With DFT-r2SCAN, we obtain for a two-dimensional structure of WHfSTe<sub>3</sub> (remark: doubtful) a work function φ of 5.3 eV.